Computed values

Task: estimate the DFT-HSE06 result for BaAg2GeSSe3 (P1) (-1% uniaxial strain along [100]) (remark: without LO-TO splitting).
Answer: top zone-centre optical mode 384 1/cm

Task: estimate the Tersoff (force field) result for zinc-blende SiGe (F-43m) (+1.2% biaxial strain in the (110) plane).
Answer: volume per atom 21.6 Å³/atom

Q: What does r2SCAN0 give for cubic Ag3 Nb1 Se4 (P-43m)?
A: The computed E$_g$ is 3.07 eV.

Task: estimate the DFT-r2SCAN result for rhombohedral Au1 Br1 Ca2 O2 (R-3m) (-1.5% (0001) biaxial strain).
Answer: out-of-plane strain normal to (0001) 0.980 %

Task: estimate the DFT-PBEsol result for tetragonal Al1 Cu1 Se4 Sn1 (I-4) (-2% (001) biaxial strain).
Answer: lowest zone-center optical phonon frequency (negative if imaginary) 64.09 1/cm

Task: estimate the DFT-HSE06 result for Ba2HfZrO6 (Fm-3m) (at 20 GPa).
Answer: volume per atom 13.2 Å³/atom

Task: estimate the DFT-HSE06 result for tetragonal Mg2 Nb1 Pd3 (P4/mmm) (-1% (100) biaxial strain).
Answer: lowest zone-center optical phonon frequency (negative if imaginary) 85.12 1/cm

Q: What does DFT-PBEsol give for monoclinic Al2 Ca1 F2 O8 Si2 Sr1 (C2) (remark: without LO-TO splitting)?
A: The top zone-centre optical mode is 939 1/cm.

Q: What does DFT-PBEsol give for trigonal Al4 Ga3 In1 N8 (P3m1)?
A: The volume per atom is 11.4 Å³/atom.

Q: What does DFT-HSE06 give for orthorhombic In1 Sn1 (Pmmn)?
A: The DOS within ~0.2 eV of E$_F$ is 0.423 states/eV per atom.

Q: What does PET-OMat-S (machine-learned potential) give for orthorhombic Ba1 Mg1 Te2 (Cmcm) (remark: without LO-TO splitting)?
A: The top zone-centre optical mode is 271 1/cm.

Task: estimate the HSE03 result for monoclinic Pt1 Sn1 Te4 (P2/m).
Answer: computed E$_g$ 0.00 eV

Task: estimate the DFT-r2SCAN result for Cs2Mg2PSb (P4mm).
Answer: hole effective mass m$_h$* harmonically averaged over directions 0.648 m0

Task: estimate the DFT-PBEsol result for cubic Cu1 Mo1 Nb1 Zr1 (F-43m).
Answer: elastic stiffness constant C$_{44}$ 62.10 GPa, intraband plasma frequency ω$_p$ (isotropic average) 4.731 eV, ρ$_{0λ}$ averaged over transport directions 9.510 10⁻¹⁶ Ω m², isotropic Poisson ratio (VRH) 0.371, polycrystalline longitudinal sound velocity 5.260 km s⁻¹ and polycrystalline transverse sound velocity 2.379 km s⁻¹

Task: estimate the DFT-PBEsol result for rhombohedral Al5 As4 P1 (R3m).
Answer: bulk modulus B$_0$ 75 GPa

Q: What does DFT-PBEsol give for tetragonal Cs4 S1 Se1 (P4/mmm)?
A: The bulk modulus B$_0$ is 15 GPa.

Q: What does DFT-PBEsol give for monoclinic Au1 Cl3 Pb1 (Pm) (remark: without LO-TO splitting)?
A: The top zone-centre optical mode is 338 1/cm.

Task: estimate the DFT-PBEsol result for NbMoAs2 (P3m1).
Answer: volume per atom 16.4 Å³/atom

Task: estimate the DFT-PBEsol result for hexagonal Ga1 Mg2 (P-62m).
Answer: heat of formation -0.15 eV per atom
Measurements on Ga1 Mg2 (P-62c) find a formation enthalpy of -27.2 kJ/mol (derived from measured fusion and liquid mixing enthalpies, fusion and mixing calorimetry).

Task: estimate the DFT-HSE06 result for Cs3RbAg2P2 (Pm).
Answer: effective mass of electrons 0.43 m0

Task: estimate the optB88-vdW result for Hf4Al3 (P6/mmm).
Answer: DOS within ~0.2 eV of E$_F$ 0.430 states/eV per atom

Q: What does r2SCAN+D3(BJ) give for monoclinic Hf4 S5 Te3 (Pm) (-0.8% axial strain in the [100] direction) (remark: without LO-TO splitting)?
A: The top zone-centre optical mode is 318 1/cm.

Q: What does MACE-MPA-0 (machine-learned potential) give for monoclinic Nb2 O7 Sn2 (C2/m)?
A: The volume per atom is 15.0 Å³/atom.

Q: What does PBEsol+D3(BJ) give for MgAl$_2$O$_4$ spinel (Fd-3m)?
A: The direction-averaged optical dielectric constant is 3.076, the long-wavelength index of refraction (isotropic average) is 1.754 and the birefringence (n$_e$ − n$_o$) is 0.000.
Experimentally, it has an electronic permittivity of 3 (square of refractive index) and a refractive index of 1.72 (mean index).